Computed values

[PBE] Cu4In3Sn (Pmm2, orthorhombic), +1.2% axial strain in the [001] direction: volume = 18.4 Å³/atom